{"formula": "MnFeO3", "sg": "Ibca", "xc": "a test of r2SCAN+U's magnetic order (no splitting calculated)", "mean altermagnetic splitting in HSE06 [eV]": 0.000}
{"formula": "hexagonal LiBeN", "sg": "P6₃/mmc, no. 194", "xc": "GGA-PBE", "shear modulus [GPa]": 92, "Young's modulus [GPa]": 218}
{"formula": "rhombohedral GeAsF₇", "sg": "R3m, no. 160", "xc": "rev-vdW-DF2", "calculated band gap [eV]": 4.79}
{"formula": "tetragonal FeNiAs", "sg": "P4/nmm, no. 129", "xc": "r²SCAN", "formation energy [eV/atom]": -0.12}